Relaxed structures from a DFT study of these cases:
- an O vacancy with added 2 F near the interface of SiO2 on the polar faces of 4H-SiC
- an O vacancy near the interface of SiO2 on the polar faces of 4H-SiC

They can include metastable forms and reference structures, such as a clean host or a free molecule. Learned potentials proposed many of the starting structures, and made any amorphous part.

A periodic cell (C91F2H8O62Si120, charge +3, net moment 1 μB), relaxed in r2SCAN:
283
Lattice="11.0972 0 0 -0.4268 11.089 0 -0.8096 0.6209 25.9901" pbc="T T T"
C 4.045 4.64 0.496
C 4.921 1.638 0.634
C 3.163 7.63 0.613
C 10.844 0.116 0.745
C 7.953 1.044 0.717
C 1.875 2.388 0.747
C 0.946 5.289 0.695
C 6.159 6.863 0.69
C 8.271 9.034 0.682
C 2.31 10.567 0.743
C 9.999 3.046 0.767
C 7.016 3.888 0.766
C 9.187 6.05 0.775
C 0.18 8.294 0.788
C 5.298 9.819 0.766
Si 3.615 2.904 1.223
Si 2.75 5.872 1.167
Si 6.577 2.175 1.339
Si 5.724 5.136 1.288
Si 7.838 7.348 1.347
Si 4.87 8.093 1.322
Si 1.894 8.832 1.331
Si 7.02 10.328 1.259
Si 4.023 11.049 1.347
Si 1.448 0.665 1.365
Si 0.582 3.57 1.378
Si 8.721 4.305 1.38
Si -0.231 6.618 1.442
Si 9.971 9.513 1.365
Si 9.621 1.363 1.484
C 2.736 5.845 3.12
C 1.458 0.671 3.249
C 6.586 2.15 3.229
C 3.609 2.9 3.156
C 5.718 5.111 3.19
C 7.872 7.317 3.225
C 4.87 8.071 3.208
C 1.896 8.807 3.222
C 9.991 9.524 3.25
C 7.026 10.311 3.185
C 4.027 11.036 3.231
C 9.591 1.39 3.323
C 0.605 3.611 3.255
C 8.724 4.357 3.254
C -0.234 6.572 3.281
Si 3.174 1.179 3.843
Si 5.298 3.387 3.835
Si 2.327 4.125 3.813
Si 4.44 6.341 3.818
Si 1.489 7.079 3.848
Si 6.581 8.574 3.832
Si 6.16 0.431 3.855
Si 0.198 1.896 3.913
Si 8.286 2.632 3.885
Si 10.43 4.843 3.887
Si 7.426 5.593 3.85
Si 9.57 7.814 3.887
Si 3.598 9.31 3.855
Si 0.61 10.031 3.869
Si 8.715 10.756 3.893
C 5.303 3.38 5.741
C 2.325 4.123 5.732
C 7.432 5.595 5.749
C 4.445 6.339 5.728
C 1.476 7.072 5.747
C 6.583 8.562 5.737
C 6.161 0.419 5.755
C 3.173 1.17 5.75
C 0.188 1.898 5.793
C 8.286 2.634 5.774
C 10.428 4.85 5.772
C 9.573 7.808 5.772
C 3.598 9.301 5.751
C 0.61 10.029 5.767
C 8.714 10.761 5.78
Si 1.471 0.666 6.39
Si 9.569 1.402 6.389
Si 6.575 2.141 6.38
Si 3.6 2.889 6.37
Si 0.622 3.626 6.381
Si 8.715 4.361 6.376
Si 5.721 5.105 6.362
Si 2.75 5.842 6.369
Si -0.234 6.577 6.374
Si 7.857 7.323 6.367
Si 4.874 8.065 6.362
Si 1.897 8.798 6.377
Si 10 9.536 6.39
Si 7.005 10.278 6.39
Si 4.026 11.024 6.378
C 1.466 0.666 8.286
C 9.566 1.403 8.279
C 6.572 2.135 8.28
C 3.599 2.883 8.273
C 0.619 3.625 8.279
C 8.717 4.358 8.27
C 5.722 5.103 8.263
C 2.747 5.842 8.271
C -0.236 6.579 8.268
C 7.858 7.325 8.259
C 4.876 8.063 8.263
C 1.897 8.796 8.273
C 9.997 9.539 8.281
C 7.003 10.277 8.288
C 4.024 11.017 8.279
Si 7.862 0.912 8.913
Si 4.865 1.646 8.923
Si 1.9 2.393 8.899
Si 10.006 3.122 8.882
Si 6.998 3.861 8.87
Si 4.016 4.604 8.898
Si 1.047 5.348 8.896
Si 9.142 6.095 8.86
Si 6.15 6.833 8.885
Si 3.179 7.565 8.906
Si 0.187 8.309 8.883
Si 8.285 9.047 8.9
Si 5.296 9.783 8.916
Si 2.322 10.521 8.904
Si -0.676 11.268 8.901
C 7.865 0.913 10.83
C 1.905 2.392 10.81
C 10.008 3.121 10.802
C 6.995 3.85 10.769
C 4.013 4.602 10.805
C 1.047 5.345 10.818
C 9.14 6.088 10.758
C 6.151 6.83 10.787
C 3.183 7.565 10.82
C 0.185 8.313 10.778
C 8.284 9.045 10.806
C 5.295 9.781 10.831
C 2.315 10.522 10.799
C -0.682 11.275 10.803
C 4.857 1.64 10.854
Si 8.697 4.355 11.281
Si -0.246 6.595 11.343
Si 1.462 0.664 11.403
Si 6.57 2.13 11.43
Si 0.631 3.603 11.394
Si 5.724 5.099 11.363
Si 7.854 7.315 11.389
Si 1.894 8.802 11.411
Si 10 9.544 11.399
Si 7.001 10.273 11.448
Si 9.57 1.404 11.453
Si 3.594 2.895 11.482
Si 2.765 5.848 11.456
Si 4.888 8.061 11.468
Si 4.005 10.988 11.484
C 8.817 4.366 13.183
C 5.749 5.071 13.225
C 1.459 0.675 13.258
C 6.562 2.134 13.344
C -0.237 6.601 13.277
C 7.877 7.294 13.302
C 1.875 8.804 13.281
C 10.011 9.545 13.272
C 7.005 10.281 13.344
C 3.588 2.91 13.434
C 0.649 3.589 13.39
C 2.785 5.861 13.376
C 4.912 8.05 13.414
C 3.993 10.966 13.425
C 9.576 1.423 13.452
Si -0.585 4.871 13.53
Si 7.427 5.562 13.768
Si 8.244 2.657 13.876
Si 1.468 7.108 13.924
Si 9.581 7.827 13.875
Si 0.62 10.043 13.891
Si 6.13 0.395 13.993
Si 3.144 1.152 13.96
Si 0.223 1.845 14.015
Si 5.324 3.396 13.958
Si 4.535 6.308 13.96
Si 6.63 8.553 13.997
Si 8.72 10.741 13.953
Si 2.313 4.185 14.065
Si 3.537 9.189 14.052
C 8.292 4.275 14.819
H 1.219 7.142 15.358
O 9.509 7.923 15.498
O 0.703 10.218 15.526
O 6.088 0.469 15.614
O 2.921 1.121 15.584
O 5.484 3.596 15.569
H 9.061 4.536 15.56
O 4.852 6.123 15.568
O 6.975 8.577 15.619
O 3.278 8.771 15.62
O 8.749 10.509 15.574
O 0.41 1.651 15.661
O 2.007 4.426 15.664
Si 1.537 0.546 16.245
Si 8.476 9.014 16.173
Si 5.2 4.856 16.557
F 7.772 1.988 17.149
Si 2.4 5.067 17.129
O 2.427 6.674 17.086
Si 3.033 8.186 17.147
Si 5.158 11.453 17.137
H -0.543 1.756 17.208
F 3.748 10.707 17.209
O 3.889 4.522 17.427
O 6.307 5.163 17.68
O 8.762 8.995 17.726
O 5.204 1.795 17.762
O 4.502 8.13 17.812
O 1.214 11.471 17.83
O 6.079 10.365 17.917
O 10.14 1.525 18.049
O 1.965 8.992 18.06
O 1.498 4.489 18.333
Si 8.754 2.244 18.379
O 8.886 3.858 18.448
O 9.045 6.537 18.679
Si 5.565 8.989 18.672
Si 1.452 10.266 18.935
O 6.79 7.994 19
Si 8.408 8.003 18.956
Si 4.646 2.284 19.216
O 3.056 2.584 19.311
Si 5.955 5.069 19.315
Si 8.82 5.129 19.46
O 0.031 10.019 19.648
O 8.133 1.563 19.704
O 5.469 3.574 19.672
Si 1.915 3.66 19.688
H 4.954 6.049 19.718
O 4.865 9.456 20.036
O 7.348 5.25 20.116
O 2.51 10.593 20.136
O 5.012 1.061 20.185
O 0.575 2.943 20.254
O 8.996 8.623 20.307
O 9.914 4.9 20.615
Si 4.054 10.704 20.651
Si 10.054 9.732 20.818
O 2.433 4.669 20.878
Si 8.628 1.227 21.221
Si -0.484 3.606 21.304
O 9.211 11.045 21.255
O 9.486 2.527 21.7
O 1.044 6.729 21.746
O 7.309 0.972 22.149
O -0.269 9.068 22.083
Si 1.648 5.278 22.167
O 4.484 10.689 22.213
O 0.418 4.238 22.52
Si 0.18 7.673 22.736
Si 5.606 11.54 23.03
O 9.951 6.815 23.182
O 2.524 5.552 23.508
O 5.219 1.577 23.83
O 1.12 7.943 24.04
O 8.814 4.468 24.092
O 4.093 3.711 24.214
O 9.749 2.034 24.297
O 5.085 5.989 24.313
O 3.934 8.184 24.262
O 6.689 8.238 24.281
O 2.397 10.128 24.329
O 8.713 10.37 24.32
O 6.165 10.656 24.258
O -0.004 11.241 24.319
O 2.609 1.598 24.358
Si 9.575 5.882 24.424
Si 3.672 5.189 24.587
Si 4.065 2.213 24.729
Si 2.435 8.569 24.74
Si 5.319 7.516 24.802
Si 7.31 9.681 24.805
Si 1.496 11.327 24.882
Si 9.629 11.627 24.86
Si 8.783 3.119 25.024
O 7.431 2.138 25.32
O -0.122 5.726 25.288
O 8.561 6.773 25.359
H 0.983 3.023 25.641
H 6.238 4.494 25.661
H -0.65 8.862 25.683
H 4.459 10.45 25.662

A periodic cell (C91F2H8O62Si120, charge +4), relaxed in r2SCAN:
283
Lattice="11.0972 0 0 -0.4268 11.089 0 -0.8096 0.6209 25.9901" pbc="T T T"
C 4.043 4.639 0.491
C 4.92 1.638 0.629
C 3.163 7.631 0.605
C 10.843 0.116 0.738
C 7.956 1.047 0.701
C 1.874 2.39 0.74
C 0.942 5.286 0.679
C 6.158 6.863 0.684
C 8.271 9.037 0.676
C 2.309 10.569 0.736
C 9.997 3.046 0.759
C 7.013 3.887 0.76
C 9.193 6.049 0.76
C 0.182 8.296 0.781
C 5.296 9.82 0.758
Si 3.612 2.909 1.22
Si 2.748 5.879 1.163
Si 6.567 2.179 1.337
Si 5.718 5.139 1.284
Si 7.83 7.357 1.346
Si 4.865 8.096 1.318
Si 1.894 8.837 1.328
Si 7.013 10.332 1.255
Si 4.018 11.053 1.343
Si 1.445 0.668 1.361
Si 0.576 3.571 1.376
Si 8.716 4.307 1.377
Si -0.235 6.628 1.442
Si 9.966 9.518 1.363
Si 9.621 1.367 1.483
C 2.734 5.844 3.115
C 1.458 0.671 3.244
C 6.588 2.147 3.223
C 3.609 2.899 3.152
C 0.604 3.611 3.249
C 8.724 4.357 3.249
C 5.718 5.11 3.185
C 7.874 7.316 3.22
C 4.871 8.07 3.203
C 1.896 8.807 3.218
C 9.992 9.523 3.245
C 7.028 10.311 3.178
C 4.028 11.035 3.226
C 9.591 1.39 3.319
C -0.233 6.571 3.275
Si 3.172 1.18 3.845
Si 5.295 3.389 3.837
Si 2.326 4.126 3.815
Si 4.438 6.343 3.82
Si 6.577 8.577 3.834
Si 6.156 0.432 3.859
Si 0.198 1.897 3.915
Si 8.285 2.634 3.888
Si 10.428 4.844 3.889
Si 7.423 5.594 3.854
Si 1.489 7.083 3.851
Si 9.567 7.817 3.891
Si 3.596 9.312 3.858
Si 0.609 10.034 3.872
Si 8.714 10.758 3.895
C 3.174 1.168 5.747
C 5.304 3.378 5.738
C 2.326 4.122 5.729
C 7.433 5.594 5.747
C 4.444 6.338 5.725
C 1.477 7.072 5.744
C 6.584 8.561 5.733
C 3.599 9.3 5.749
C 6.162 0.418 5.753
C 0.189 1.897 5.79
C 8.287 2.634 5.772
C 10.428 4.849 5.77
C 9.574 7.807 5.769
C 0.611 10.028 5.764
C 8.715 10.76 5.777
Si 1.473 0.664 6.395
Si 9.572 1.4 6.395
Si 6.578 2.139 6.387
Si 3.601 2.886 6.375
Si 0.623 3.624 6.387
Si 8.717 4.359 6.383
Si 5.724 5.102 6.368
Si 2.751 5.839 6.375
Si -0.232 6.575 6.381
Si 7.859 7.321 6.373
Si 4.876 8.062 6.369
Si 1.899 8.796 6.384
Si 10.002 9.534 6.396
Si 7.008 10.276 6.396
Si 4.028 11.021 6.384
C 1.467 0.665 8.285
C 9.567 1.403 8.279
C 6.573 2.134 8.28
C 3.6 2.882 8.272
C 0.619 3.624 8.278
C 8.718 4.358 8.27
C 5.723 5.102 8.262
C 2.748 5.841 8.27
C -0.235 6.578 8.268
C 7.859 7.324 8.259
C 4.877 8.062 8.262
C 1.898 8.795 8.273
C 9.998 9.539 8.28
C 7.004 10.276 8.287
C 4.024 11.017 8.279
Si 7.864 0.911 8.92
Si 4.867 1.645 8.93
Si 1.901 2.392 8.905
Si 10.008 3.12 8.89
Si 7 3.859 8.877
Si 4.017 4.603 8.904
Si 1.048 5.347 8.903
Si 9.143 6.093 8.867
Si 6.151 6.832 8.891
Si 3.18 7.563 8.912
Si 0.189 8.308 8.889
Si 8.287 9.045 8.907
Si 5.297 9.781 8.923
Si 2.323 10.52 8.911
Si -0.674 11.267 8.907
C 7.866 0.913 10.831
C 1.906 2.391 10.81
C 10.009 3.12 10.803
C 6.997 3.849 10.77
C 4.014 4.601 10.805
C 1.048 5.344 10.819
C 9.141 6.087 10.76
C 6.152 6.829 10.787
C 3.184 7.564 10.821
C 0.186 8.312 10.779
C 8.286 9.044 10.807
C 5.297 9.78 10.831
C 2.317 10.521 10.8
C -0.68 11.274 10.803
C 4.858 1.639 10.854
Si 8.698 4.354 11.291
Si 1.463 0.664 11.408
Si 6.571 2.129 11.436
Si 0.632 3.602 11.401
Si 5.725 5.098 11.368
Si -0.244 6.594 11.35
Si 7.856 7.314 11.395
Si 1.894 8.801 11.417
Si 10.001 9.544 11.405
Si 9.571 1.404 11.459
Si 3.595 2.895 11.487
Si 2.766 5.848 11.462
Si 4.888 8.06 11.475
Si 7.002 10.273 11.454
Si 4.006 10.988 11.49
C 8.819 4.365 13.185
C 5.75 5.071 13.227
C 1.461 0.675 13.259
C 6.563 2.134 13.346
C -0.236 6.601 13.28
C 7.878 7.293 13.304
C 1.876 8.804 13.282
C 10.012 9.545 13.274
C 7.006 10.281 13.345
C 3.589 2.91 13.434
C 0.65 3.588 13.39
C 2.786 5.861 13.378
C 4.914 8.05 13.416
C 3.994 10.965 13.426
C 9.577 1.422 13.453
Si -0.584 4.87 13.537
Si 7.427 5.562 13.774
Si 8.244 2.655 13.882
Si 1.469 7.108 13.929
Si 9.582 7.827 13.88
Si 0.622 10.043 13.895
Si 6.13 0.394 13.998
Si 3.145 1.152 13.963
Si 0.224 1.845 14.019
Si 5.324 3.396 13.963
Si 4.536 6.307 13.965
Si 6.631 8.553 14.002
Si 8.721 10.74 13.957
Si 2.314 4.184 14.069
Si 3.538 9.189 14.057
C 8.294 4.274 14.82
H 1.219 7.143 15.363
O 9.509 7.925 15.502
O 0.705 10.22 15.527
O 6.088 0.469 15.615
O 2.922 1.122 15.585
O 5.486 3.596 15.571
H 9.063 4.535 15.562
O 4.855 6.122 15.57
O 6.977 8.577 15.621
O 3.279 8.768 15.62
O 8.75 10.509 15.576
O 0.411 1.652 15.662
O 2.004 4.427 15.664
Si 1.539 0.548 16.248
Si 8.476 9.016 16.178
Si 5.2 4.854 16.562
F 7.777 1.988 17.14
Si 2.398 5.066 17.132
O 2.426 6.673 17.086
Si 5.159 11.451 17.141
H -0.53 1.76 17.229
Si 3.032 8.185 17.151
F 3.748 10.707 17.209
O 3.887 4.519 17.427
O 6.307 5.161 17.684
O 8.763 8.997 17.73
O 5.209 1.794 17.768
O 4.501 8.128 17.815
O 1.215 11.475 17.831
O 6.08 10.362 17.918
O 10.138 1.519 18.059
O 1.963 8.993 18.059
O 1.496 4.485 18.334
Si 8.752 2.244 18.375
O 8.887 3.858 18.444
O 9.046 6.537 18.676
Si 5.565 8.986 18.674
Si 1.451 10.266 18.933
O 6.791 7.992 19.003
Si 8.408 8.002 18.957
Si 4.649 2.284 19.22
O 3.057 2.581 19.313
Si 5.956 5.069 19.319
Si 8.82 5.129 19.455
O 0.029 10.023 19.645
O 8.125 1.568 19.701
O 5.466 3.575 19.679
Si 1.915 3.654 19.686
H 4.956 6.05 19.723
O 4.867 9.455 20.038
O 7.351 5.248 20.118
O 2.508 10.591 20.137
O 5.012 1.062 20.194
O 0.577 2.938 20.259
O 8.997 8.619 20.31
O 9.915 4.9 20.611
Si 4.052 10.702 20.646
Si 10.05 9.737 20.81
O 2.432 4.665 20.879
Si 8.625 1.23 21.213
Si -0.487 3.605 21.298
O 9.206 11.046 21.255
O 9.483 2.528 21.702
O 1.046 6.733 21.743
O -0.269 9.079 22.082
O 7.31 0.974 22.152
Si 1.641 5.277 22.159
O 4.477 10.685 22.214
O 0.408 4.244 22.521
Si 0.18 7.682 22.721
Si 5.603 11.536 23.018
O 9.949 6.824 23.172
O 2.515 5.551 23.508
O 5.222 1.57 23.835
O 1.114 7.948 24.036
O 8.807 4.471 24.089
O 4.1 3.712 24.214
O 9.742 2.03 24.294
O 5.086 5.988 24.311
O 3.935 8.186 24.257
O 6.696 8.231 24.282
O 2.404 10.132 24.328
O 8.715 10.364 24.318
O 6.162 10.653 24.253
O -0.003 11.24 24.313
O 2.604 1.605 24.356
Si 9.572 5.884 24.403
Si 3.67 5.19 24.572
Si 4.065 2.212 24.717
Si 2.433 8.57 24.725
Si 5.319 7.516 24.79
Si 7.309 9.68 24.792
Si 9.628 11.623 24.848
Si 1.497 11.33 24.869
Si 8.781 3.12 25.012
O 7.426 2.136 25.319
O -0.129 5.739 25.285
O 8.566 6.774 25.357
H 0.982 3.026 25.634
H 6.234 4.491 25.655
H -0.648 8.862 25.676
H 4.459 10.45 25.654

A periodic cell (C91F2H8O62Si120), relaxed in r2SCAN:
283
Lattice="11.0972 0 0 -0.4268 11.089 0 -0.8096 0.6209 25.9901" pbc="T T T"
C 4.06 4.636 0.502
C 4.931 1.635 0.639
C 3.167 7.625 0.621
C 7.959 1.042 0.729
C 0.97 5.302 0.722
C 6.156 6.864 0.695
C 8.272 9.031 0.688
C 10.849 0.113 0.752
C 1.885 2.382 0.752
C 10.012 3.051 0.777
C 7.031 3.89 0.772
C 9.18 6.068 0.808
C 0.18 8.289 0.795
C 5.303 9.816 0.772
C 2.316 10.56 0.75
Si 3.625 2.898 1.227
Si 2.752 5.853 1.166
Si 6.594 2.175 1.341
Si 5.737 5.13 1.289
Si 7.851 7.323 1.343
Si 4.875 8.085 1.325
Si 1.893 8.818 1.336
Si 7.031 10.322 1.264
Si 1.458 0.661 1.371
Si 0.604 3.579 1.376
Si 8.736 4.317 1.383
Si -0.228 6.585 1.429
Si 9.98 9.5 1.366
Si 4.032 11.043 1.353
Si 9.632 1.365 1.487
C 2.748 5.841 3.121
C 6.592 2.149 3.229
C 3.618 2.896 3.157
C 5.726 5.11 3.19
C 7.873 7.318 3.227
C 4.875 8.071 3.211
C 1.902 8.803 3.225
C 7.031 10.31 3.185
C 4.032 11.034 3.234
C 1.466 0.666 3.253
C 9.6 1.386 3.323
C 0.617 3.607 3.256
C 8.733 4.354 3.257
C -0.224 6.57 3.283
C 9.997 9.52 3.25
Si 5.307 3.385 3.838
Si 2.338 4.123 3.817
Si 7.436 5.593 3.849
Si 4.446 6.339 3.819
Si 1.494 7.07 3.847
Si 6.589 8.569 3.832
Si 6.168 0.427 3.856
Si 3.182 1.176 3.851
Si 0.208 1.893 3.915
Si 8.296 2.63 3.885
Si 10.443 4.842 3.887
Si 9.579 7.803 3.883
Si 3.604 9.305 3.86
Si 0.616 10.024 3.874
Si 8.723 10.749 3.892
C 5.31 3.377 5.74
C 2.34 4.122 5.731
C 7.439 5.593 5.742
C 4.451 6.34 5.726
C 1.49 7.07 5.744
C 6.587 8.562 5.733
C 6.167 0.413 5.75
C 3.181 1.169 5.756
C 0.198 1.894 5.791
C 8.294 2.628 5.767
C 10.44 4.846 5.766
C 9.582 7.804 5.766
C 3.604 9.3 5.756
C 0.618 10.026 5.77
C 8.721 10.752 5.775
Si 1.479 0.665 6.401
Si 9.576 1.392 6.385
Si 6.583 2.134 6.377
Si 3.61 2.889 6.385
Si 0.637 3.625 6.38
Si 8.724 4.358 6.372
Si 5.727 5.108 6.36
Si 2.759 5.84 6.381
Si -0.22 6.575 6.371
Si 7.862 7.324 6.362
Si 4.881 8.063 6.371
Si 1.904 8.794 6.388
Si 10.007 9.528 6.397
Si 7.012 10.274 6.395
Si 4.034 11.022 6.389
C 5.724 5.108 8.245
C -0.216 6.578 8.249
C 7.859 7.329 8.24
C 1.476 0.666 8.292
C 9.573 1.388 8.258
C 6.578 2.123 8.261
C 3.611 2.882 8.286
C 0.641 3.626 8.259
C 8.727 4.354 8.251
C 2.755 5.838 8.28
C 4.883 8.06 8.268
C 1.903 8.793 8.281
C 10.007 9.532 8.283
C 7.01 10.276 8.289
C 4.031 11.016 8.288
Si 6.988 3.854 8.843
Si 9.158 6.111 8.833
Si 7.87 0.914 8.919
Si 4.879 1.646 8.943
Si 1.906 2.398 8.926
Si 10.036 3.104 8.854
Si 4.03 4.606 8.921
Si 1.05 5.343 8.916
Si 6.161 6.827 8.893
Si 3.185 7.561 8.921
Si 0.193 8.297 8.904
Si 8.292 9.043 8.909
Si 5.304 9.78 8.928
Si 2.329 10.519 8.92
Si -0.668 11.263 8.91
C 10.046 3.092 10.716
C 6.979 3.842 10.696
C 9.156 6.115 10.683
C 7.873 0.917 10.831
C 1.903 2.406 10.832
C 4.034 4.606 10.828
C 1.048 5.339 10.83
C 6.163 6.824 10.792
C 3.189 7.561 10.829
C 0.187 8.29 10.795
C 8.29 9.042 10.807
C 5.304 9.777 10.837
C 2.323 10.518 10.811
C -0.673 11.27 10.803
C 4.876 1.641 10.875
Si 8.727 4.35 11.113
Si 1.466 0.672 11.413
Si 5.767 5.088 11.401
Si -0.264 6.557 11.409
Si 7.877 7.295 11.402
Si 1.89 8.79 11.424
Si 10.009 9.539 11.406
Si 9.582 1.422 11.458
Si 6.601 2.156 11.461
Si 3.598 2.897 11.501
Si 0.6 3.617 11.465
Si 2.762 5.838 11.472
Si 4.898 8.05 11.477
Si 7.014 10.276 11.455
Si 4.016 10.989 11.496
C 8.732 4.332 12.838
C 1.468 0.673 13.27
C 5.812 5.074 13.281
C -0.294 6.529 13.313
C 7.895 7.268 13.302
C 1.866 8.782 13.295
C 10.012 9.555 13.277
C 7.012 10.278 13.348
C 9.577 1.45 13.434
C 6.614 2.164 13.397
C 0.561 3.619 13.422
C 2.781 5.85 13.385
C 4.918 8.039 13.421
C 4.007 10.966 13.435
C 3.583 2.917 13.454
Si 7.631 5.433 13.814
Si 8.349 2.873 13.897
Si 10.189 4.788 13.866
Si 1.411 7.062 13.917
Si 9.589 7.813 13.869
Si 0.618 10.039 13.888
Si 8.726 10.778 13.941
Si 6.159 0.422 13.994
Si 3.15 1.154 13.961
Si 0.215 1.867 14.002
Si 5.345 3.405 13.969
Si 4.557 6.284 13.962
Si 6.657 8.523 13.982
Si 3.539 9.177 14.047
Si 2.248 4.18 14.054
C 8.714 4.404 15.162
H 1.237 7.127 15.364
O 9.524 7.957 15.501
O 0.708 10.205 15.532
O 6.077 0.459 15.627
O 2.928 1.107 15.594
O 5.512 3.606 15.596
O 4.816 6.13 15.593
O 6.978 8.582 15.619
O 3.292 8.791 15.635
O 8.742 10.534 15.574
O 0.402 1.635 15.666
O 2.014 4.423 15.679
Si 8.479 9.031 16.149
Si 1.531 0.542 16.229
H 8.695 4.447 16.248
Si 5.199 4.867 16.558
H 10.505 1.736 17.131
Si 2.407 5.068 17.122
O 2.434 6.677 17.118
Si 3.037 8.188 17.14
Si 5.15 11.459 17.138
F 7.734 1.997 17.2
F 3.743 10.711 17.261
O 3.894 4.522 17.451
O 6.293 5.186 17.704
O 8.751 9.002 17.718
O 5.188 1.799 17.776
O 4.499 8.139 17.832
O 1.21 11.468 17.826
O 6.076 10.384 17.938
O 10.141 1.559 18.013
O 1.972 8.987 18.075
O 1.504 4.505 18.341
Si 8.753 2.24 18.392
O 8.858 3.849 18.538
O 9.028 6.54 18.715
Si 5.562 9.004 18.676
Si 8.402 8.02 18.946
Si 1.46 10.272 18.925
O 6.786 8.011 19.02
Si 4.634 2.294 19.221
O 3.041 2.584 19.331
Si 5.93 5.084 19.324
Si 8.79 5.144 19.509
O 8.163 1.522 19.716
O 5.454 3.583 19.688
Si 1.906 3.673 19.688
H 4.923 6.054 19.739
O 0.045 10.026 19.661
O 4.869 9.469 20.048
O 2.513 10.604 20.137
O 5.006 1.081 20.205
O 7.312 5.276 20.151
O 0.554 2.972 20.251
O 8.996 8.644 20.299
O 9.883 4.925 20.67
Si 4.056 10.717 20.657
Si 10.068 9.729 20.826
O 2.435 4.666 20.889
Si 8.645 1.216 21.238
Si -0.494 3.621 21.321
O 9.24 11.044 21.289
O 9.486 2.529 21.707
O 1.046 6.719 21.757
O -0.262 9.049 22.084
O 7.318 0.964 22.154
Si 1.656 5.272 22.184
O 4.488 10.697 22.22
O 0.429 4.228 22.53
Si 0.18 7.658 22.755
Si 5.612 11.543 23.044
O 9.957 6.807 23.2
O 2.54 5.551 23.511
O 5.226 1.591 23.826
O 1.128 7.936 24.046
O 8.834 4.464 24.093
O 4.085 3.707 24.214
O 9.764 2.035 24.303
O 5.089 5.989 24.313
O 3.931 8.176 24.264
O 6.671 8.255 24.272
O 2.392 10.118 24.331
O 8.711 10.378 24.323
O 6.171 10.667 24.268
O 0.001 11.241 24.324
O 2.623 1.582 24.358
Si 9.588 5.883 24.467
Si 3.679 5.187 24.607
Si 4.072 2.211 24.744
Si 5.32 7.515 24.817
Si 2.437 8.562 24.761
Si 7.313 9.68 24.821
Si 1.5 11.319 24.898
Si 9.633 11.63 24.877
Si 8.799 3.125 25.038
O 7.448 2.141 25.32
O -0.095 5.672 25.28
O 8.543 6.766 25.349
H 0.994 3.015 25.646
H 6.253 4.499 25.667
H -0.648 8.861 25.69
H 4.462 10.448 25.669
